Stillinger-Weber (force field) gives CdHgTe$_5$Zn$_3$ [R3m] a Voigt–Reuss–Hill shear modulus of 19.35 GPa, a VRH Young's modulus of 51.31 GPa, a C11 of 82.16 GPa, a C12 of 37.93 GPa, a C13 of 32.55 GPa and a C33 of 73.67 GPa.

DFT (PBEsol) predicts that Al$_4$As$_5$In$_3$P$_2$ [Cm] has a Voigt–Reuss–Hill shear modulus of 35.21 GPa, a VRH Young's modulus of 90.06 GPa, a Poisson's ratio (Hill) of 0.279, a H$_V$ (empirical estimate) of 5.317 GPa, a polycrystalline longitudinal elastic wave velocity v$_l$ of 5.133 km/s and a transverse acoustic velocity v$_T$ in polycrystalline form of 2.842 km/s.

r2SCAN meta-GGA predicts that RbBrF [I4/mmm] has a Voigt–Reuss–Hill shear modulus of 8.80 GPa, a VRH Young's modulus of 23.38 GPa, a C11 of 33.80 GPa, a C12 of 14.51 GPa, a C13 of 11.79 GPa and a C33 of 66.65 GPa.

PET-MAD-S 1.6 (machine-learned potential) gives C$_3$Hf$_3$N$_4$Ti$_4$ [I4mm] a Voigt–Reuss–Hill shear modulus of 165.0 GPa, a VRH Young's modulus of 402.1 GPa, a C11 of 447.9 GPa, a C12 of 176.5 GPa, a C13 of 93.34 GPa and a C33 of 520.3 GPa.

DFT (PBEsol) gives YGa2AlN4 [Pmm2] a Voigt–Reuss–Hill shear modulus of 59.20 GPa, a VRH Young's modulus of 157.8 GPa and a Poisson's ratio (Hill) of 0.332.

PET-OMAD-S (machine-learned potential) predicts that Ba6Mo3WO18 [R3] has a Voigt–Reuss–Hill shear modulus of 27.76 GPa, a VRH Young's modulus of 74.06 GPa, a maximum zone-centre phonon frequency ω$_{max}$ of the modelled cell of 831.5 1/cm, an enthalpy of mixing ΔH$_{mix}$ from the R-3c end members Ba$_3$W$_2$O$_9$ and Ba$_3$Mo$_2$O$_9$ of -0.500 meV per atom, a Poisson's ratio (Hill) of 0.334 and a polycrystalline longitudinal elastic wave velocity v$_l$ of 4.141 km/s.

optB88-vdW predicts that CsSrSb [P4/nmm] has a Voigt–Reuss–Hill shear modulus of 7.11 GPa, a VRH Young's modulus of 18.66 GPa, a C11 of 30.64 GPa, a C12 of 6.31 GPa, a C13 of 11.82 GPa and a C33 of 27.60 GPa.

PET-OMAD-S (machine-learned potential) gives CdLi$_2$Se$_3$SiTe [Cm] a Voigt–Reuss–Hill shear modulus of 13.54 GPa, a VRH Young's modulus of 35.97 GPa, a maximum zone-centre phonon frequency ω$_{max}$ of the modelled cell of 423.7 1/cm, an enthalpy of mixing ΔH$_{mix}$ from the I-42m end members Li$_2$CdSiSe$_4$ and Li$_2$CdSiTe$_4$ of 5.256 meV per atom, a Poisson's ratio (Hill) of 0.328 and a polycrystalline longitudinal elastic wave velocity v$_l$ of 3.491 km/s.

PET-MAD-S 1.6 (machine-learned potential) gives Ti2Au2AlGa3 [Fmmm] a Voigt–Reuss–Hill shear modulus of 48.43 GPa, a VRH Young's modulus of 126.2 GPa, a maximum zone-centre phonon frequency ω$_{max}$ of the modelled cell of 326.2 1/cm, an enthalpy of mixing ΔH$_{mix}$ from the P4/mmm end members TiAuAl$_2$ and TiAuGa$_2$ of 1.009 meV per atom, a Poisson's ratio (Hill) of 0.303 and a polycrystalline longitudinal elastic wave velocity v$_l$ of 4.235 km/s.

r2SCAN meta-GGA gives SrCuBi [Cmcm] a Voigt–Reuss–Hill shear modulus of 31.23 GPa, a VRH Young's modulus of 76.42 GPa, a Poisson's ratio (Hill) of 0.223, a polycrystalline longitudinal elastic wave velocity v$_l$ of 3.490 km/s, a transverse acoustic velocity v$_T$ in polycrystalline form of 2.083 km/s and a Debye temperature derived from elastic moduli of 226.9 K.

PET-OMAD-S (machine-learned potential) gives AgPt$_5$Rh$_3$ [Fmm2] a Voigt–Reuss–Hill shear modulus of 91.86 GPa, a VRH Young's modulus of 245.3 GPa, a maximum zone-centre phonon frequency ω$_{max}$ of the modelled cell of 203.4 1/cm, an enthalpy of mixing ΔH$_{mix}$ from the I4/mmm end members Rh$_4$Pt$_5$ and Ag$_4$Pt$_5$ of 51.52 meV per atom, a Poisson's ratio (Hill) of 0.335 and a polycrystalline longitudinal elastic wave velocity v$_l$ of 4.592 km/s.

DFT (PBEsol) predicts that AuBa$_2$P [R-3m] has a Voigt–Reuss–Hill shear modulus of 14.80 GPa, a VRH Young's modulus of 38.07 GPa, a C11 of 52.69 GPa, a C12 of 17.43 GPa and a C13 of 23.98 GPa.

MACE-MPA-0 (machine-learned potential) gives Ge$_2$NiY$_6$ [P-62m] a Voigt–Reuss–Hill shear modulus of 22.33 GPa, a VRH Young's modulus of 59.51 GPa, a C11 of 93.09 GPa, a C12 of 45.07 GPa, a C13 of 48.66 GPa and a C33 of 67.82 GPa.

SevenNet-l3i5 (machine-learned potential) predicts that Zr3Rh2PdAlIn2 [Amm2] has a Voigt–Reuss–Hill shear modulus of 17.72 GPa, a VRH Young's modulus of 50.13 GPa, a maximum zone-centre phonon frequency ω$_{max}$ of the modelled cell of 302.3 1/cm, an enthalpy of mixing ΔH$_{mix}$ from the P-62m end members Zr$_3$Rh$_2$PdAl$_3$ and Zr$_3$Rh$_2$PdIn$_3$ of -28.64 meV per atom, a Poisson's ratio (Hill) of 0.415 and a polycrystalline longitudinal elastic wave velocity v$_l$ of 3.879 km/s.

PET-MAD-S 1.6 (machine-learned potential) predicts that CV$_3$ [Cmcm] has a Voigt–Reuss–Hill shear modulus of 108.1 GPa, a VRH Young's modulus of 278.3 GPa, a Poisson's ratio (Hill) of 0.287, a polycrystalline longitudinal elastic wave velocity v$_l$ of 7.522 km/s, a transverse acoustic velocity v$_T$ in polycrystalline form of 4.111 km/s and a Debye temperature derived from elastic moduli of 619.5 K.

MACE-MPA-0 (machine-learned potential) gives Pb$_8$Ru [P-62m] a Voigt–Reuss–Hill shear modulus of 8.62 GPa, a VRH Young's modulus of 24.14 GPa, a C11 of 50.67 GPa, a C12 of 35.93 GPa, a C13 of 34.76 GPa and a C33 of 48.32 GPa.

r2SCAN meta-GGA gives AgCuGa$_2$Se$_4$ [I-4] a Voigt–Reuss–Hill shear modulus of 24.13 GPa, a VRH Young's modulus of 64.25 GPa, a C11 of 84.81 GPa, a C12 of 52.75 GPa, a C13 of 53.72 GPa and a C33 of 82.31 GPa.

PET-OMAD-S (machine-learned potential) predicts that As$_2$B$_8$Bi$_3$P$_2$Sb [Pm] has a Voigt–Reuss–Hill shear modulus of 67.97 GPa, a VRH Young's modulus of 169.4 GPa, a maximum zone-centre phonon frequency ω$_{max}$ of the modelled cell of 756.3 1/cm, an enthalpy of mixing ΔH$_{mix}$ from the R3m end members B$_4$PAsSb$_2$ and B$_4$PAsBi$_2$ of 0.681 meV per atom, a Poisson's ratio (Hill) of 0.246 and a polycrystalline longitudinal elastic wave velocity v$_l$ of 5.433 km/s.

HISS predicts that CaF$_2$Sr [R-3m] has a Voigt–Reuss–Hill shear modulus of 22.66 GPa, a VRH Young's modulus of 58.20 GPa, a C11 of 76.45 GPa, a C12 of 31.64 GPa, a C13 of 27.75 GPa and a C33 of 77.61 GPa.

PET-OMat-S (machine-learned potential) gives CuAgHgSiS4 [Pc] a Voigt–Reuss–Hill shear modulus of 21.38 GPa, a VRH Young's modulus of 57.48 GPa, a maximum zone-centre phonon frequency ω$_{max}$ of the modelled cell of 485.8 1/cm, an enthalpy of mixing ΔH$_{mix}$ from the Pmn21 end members Cu$_2$HgSiS$_4$ and Ag$_2$HgSiS$_4$ of 3.537 meV per atom, a Poisson's ratio (Hill) of 0.344 and a polycrystalline longitudinal elastic wave velocity v$_l$ of 4.176 km/s.

PET-MAD-S 1.6 (machine-learned potential) predicts that As$_2$CuY$_2$ [P6$_3$/mmc] has a Voigt–Reuss–Hill shear modulus of 49.51 GPa, a VRH Young's modulus of 123.7 GPa, a C11 of 154.6 GPa, a C12 of 56.19 GPa, a C13 of 52.79 GPa and a C33 of 114.8 GPa.

DFT (PBEsol) gives Al$_5$Ga$_3$Sb$_8$ [R3m] a Voigt–Reuss–Hill shear modulus of 29.85 GPa, a VRH Young's modulus of 75.39 GPa, a C11 of 97.94 GPa and a C12 of 33.22 GPa.

PET-MAD-S 1.6 (machine-learned potential) gives In6NSb2PAs2 [Cm] a Voigt–Reuss–Hill shear modulus of 22.89 GPa, a VRH Young's modulus of 60.56 GPa, a maximum zone-centre phonon frequency ω$_{max}$ of the modelled cell of 463.9 1/cm, an enthalpy of mixing ΔH$_{mix}$ from the Cm end members In$_6$NP$_3$As$_2$ and In$_6$NSb$_3$As$_2$ of 8.053 meV per atom, a Poisson's ratio (Hill) of 0.323 and a H$_V$ (empirical estimate) of 3.456 GPa.

Stillinger-Weber (force field) predicts that CdHg$_2$S$_4$Zn [I-42m] has a Voigt–Reuss–Hill shear modulus of 26.70 GPa, a VRH Young's modulus of 70.67 GPa, a C11 of 93.79 GPa, a C12 of 51.16 GPa, a C13 of 53.08 GPa and a C33 of 98.94 GPa.